According to DFT (r2SCAN), CsAs4F13 (I-4) has a one-dimensional rms displacement of Cs atoms at 0 K of 0.054 Å, a one-dimensional rms displacement of As atoms at 0 K of 0.052 Å and a one-dimensional rms displacement of F atoms at 0 K of 0.080 Å.
At the r2SCAN + spin-orbit coupling level, monoclinic CrOF (#14) shows a local orbital moment on Cr with [1 0 0.26] as the spin quantisation axis of -0.024 μ_B.
According to r2SCAN+rVV10, Ag2CdSiTe3S (Cm) has a r.m.s. amplitude of vibration of sulfur parallel to the a axis at 298 K of 0.115 Å, a r.m.s. amplitude of vibration of sulfur parallel to the b axis at 298 K of 0.145 Å and an rms displacement of S along c at 298 K of 0.116 Å.
At the DFT (r2SCAN) level, Ag2ScInS4 (I-4) shows a m* (hole polaron) of 3.6 mₑ.
At the r2SCAN + spin-orbit coupling level, NiRhIrPt (P4mm) shows an anisotropy constant K of -4.28 MJ/m³ and a magnetic anisotropy energy (MAE) of -1.4 meV per magnetic atom.
At the r2SCAN + spin-orbit coupling level, orthorhombic CaYCuSe2S (#63) shows an intrinsic b-axis thermopower at 600 K of -198 μV K⁻¹.
According to r2SCAN with HSE06 band edges, a Co-on-Mg substitution (CoMg) in trigonal MgGeTeO6 (#163) has a classical electron capture barrier ΔE_b (initial charge +1) of 1.97 eV.
At the r2SCAN + spin-orbit coupling level, orthorhombic V2Cr3Si3 (#72) shows an anisotropy constant K of 0.12 MJ/m³ and a magnetic anisotropy energy (MAE) of 0.016 meV per magnetic atom.
At the DFT (r2SCAN) level, tetragonal Ti2RhPt (#123) shows a zz component of the Pt electric-field-gradient tensor in its principal axis system of 3.42 ×10²¹ V/m² and a η_Q(Pt) of 0.00.
According to hybrid DFT (HSE06), a Sb-site vacancy (VSb) in double perovskite Ba2YSbO6 (#225) has a (3+/2+) level relative to the valence band maximum of 1.14 eV and a (3+/2+) level's depth below the conduction band minimum of 4.58 eV.
At the r2SCAN with HSE06 band edges level, a Pt substitutional (PtSi) in Si (in the growth that favours it most) shows a formation energy with the Fermi level at midgap of 1.81 eV.
At the r2SCAN with HSE06 band edges level, a Cl-on-O substitution (ClO) in monoclinic GeSi2O6 (#15) (site 8f at 0.11 0.12 0.55) shows a classical NMP hole-capture barrier (initial charge state 0) of 0.28 eV.
According to DFT (r2SCAN), tetragonal Sr5Au3 (#140) has a number of electrons outside the atoms per formula unit of 0.16.
According to hybrid DFT (HSE06), monoclinic TlCoVS3 (#11) has a calculated band gap E_g of 1.08 eV.
According to r2SCAN with HSE06 band edges, Zr on La's site in LaYZn2As2O2 (P4mm) (in the growth that favours it most) (remark: further charges may be stable) has a formation energy E_f of the defect with charge +1 for a Fermi level at the top of the valence band of -0.15 eV and a formation energy E_f of the defect with charge 0 for a Fermi level at the top of the valence band of 1.19 eV.
According to r2SCAN with HSE06 band edges, C on Dy's site in Dy2O3 (Ia-3) (site 24d at 0.28 0 0.25) (remark: further charges may be stable) has a ZPL (h⁺ capture at q = -3) of 5.01 eV, a reorganisation energy λ for hole capture by a centre of charge -3 of 1.38 eV, a mean phonon energy ħω for hole capture at q = -3 of 56 meV, a lower bound on the Huang–Rhys factor S for hole capture in charge state -3 of 24.7, a classical NMP hole-capture barrier (initial charge state -3) of 2.39 eV and an E_em (radiative h⁺ capture, initial charge -3) of 3.63 eV.
At the DFT (r2SCAN) level, AuIn4 (Ccce) shows a zz component of the Au electric-field-gradient tensor in its principal axis system of -0.91 ×10²¹ V/m², a η_Q(Au) of 0.36, an absolute value of the nuclear quadrupole coupling constant of gold of 12.0 MHz and a highest-frequency Au NQR line of 6.14 MHz.
According to DFT (r2SCAN), Na4CeNp3N8 (R-3m) has an energy above the convex hull of 15 meV atom⁻¹.
According to DFT (r2SCAN), Ba12Au6In (Im-3) has a magnetization M of 0.02 μB per atom.
According to r2SCAN+rVV10, monoclinic MgGaAlTe2Se2 (#5) has a r.m.s. amplitude of vibration of aluminum parallel to the a axis at 298 K of 0.110 Å, a r.m.s. amplitude of vibration of aluminum parallel to the b axis at 298 K of 0.106 Å, an rms displacement of Al along c at 298 K of 0.116 Å, a r.m.s. amplitude of vibration of tellurium parallel to the a axis at 298 K of 0.111 Å, a r.m.s. amplitude of vibration of tellurium parallel to the b axis at 298 K of 0.118 Å and an rms displacement of Te along c at 298 K of 0.108 Å.
According to DFT (r2SCAN), monoclinic PdAuSe4 (#10) has an energy of the lowest plasmon mode of 18.69 eV and a hyperbolic window width of 0.00 eV.
According to DFT (r2SCAN), TiV6Sn6 (P6/mmm) has a per-atom electron population of the occupied Ti(3d) states of 3.0, a normalized first moment of the occupied Ti 3d projected density of states about E_F of -1.39 eV, a per-atom electron population of the occupied V(3d) states of 4.0, a normalized first moment of the occupied V 3d projected density of states about E_F of -1.73 eV, a per-atom electron population of the occupied Sn(5s) states of 1.4 and a normalized first moment of the occupied Sn 5s projected density of states about E_F of -7.90 eV.
At the DFT (r2SCAN) level, tetragonal LaAg3Au (#107) shows a zz component of the Au electric-field-gradient tensor in its principal axis system of -27.4 ×10²¹ V/m² and a η_Q(Au) of 0.00.
At the DFT (r2SCAN) level, the 197Au Mössbauer spectrum of Ba4Pt3Au (Pmm2) shows a quadrupole splitting (QS) at the Au site of 2.16 mm/s, a zz component of the Au electric-field-gradient tensor in its principal axis system of 19.9 ×10²¹ V/m² and a η_Q(Au) of 0.39.
At the DFT (r2SCAN) level, tetragonal Ni6IrZn (#123) shows a zz component of the Ir electric-field-gradient tensor in its principal axis system of -0.93 ×10²¹ V/m², a η_Q(Ir) of 0.00, an absolute value of the nuclear quadrupole coupling constant of iridium of 18.4 MHz and a highest-frequency Ir NQR line of 9.19 MHz.
At the r2SCAN + spin-orbit coupling level, CeFe9Si4 (I4/mcm) shows an orbital moment μ_L of Si for spins parallel to the c axis of -0.003 μ_B and an orbital moment per Si atom (M ∥ a) of -0.003 μ_B.
At the r2SCAN+rVV10 level, the 197Au Mössbauer parameters of I-AuBr (#141) shows a quadrupole splitting (QS) at the Au site of -3.44 mm/s, a zz component of the Au electric-field-gradient tensor in its principal axis system of -32.4 ×10²¹ V/m² and a η_Q(Au) of 0.04.
At the DFT (r2SCAN) level, amorphous Zr51B20Si15P14 (remark: a learned potential made the glass; the density missed its lab check) shows a mean coordination by solid-angle shells of 10.383 and a mean bond length by solid-angle shells of 2.849 Å.
At the DFT (r2SCAN) level, cubic YIr3B (#221) shows a zz component of the Ir electric-field-gradient tensor in its principal axis system of -9.61 ×10²¹ V/m², a η_Q(Ir) of 0.00, an absolute value of the nuclear quadrupole coupling constant of iridium of 190 MHz and a highest-frequency Ir NQR line of 94.8 MHz.
According to HSE06 + spin-orbit coupling, tetragonal YAgSe2 (#113) has an intrinsic Seebeck coefficient at 900 K of -123 μV K⁻¹.
According to r2SCAN + spin-orbit coupling, CoNi4Al5 (P4/mmm) has an orbital moment μ_L of Co for spins parallel to the c axis of 0.020 μ_B and an orbital moment per Co atom (M ∥ a) of 0.026 μ_B.
At the r2SCAN + spin-orbit coupling level, monoclinic Na2SrMnBr8 (#10) shows an anisotropy constant K of 0.15 MJ/m³ and a magnetic anisotropy energy (MAE) of 0.32 meV per magnetic atom.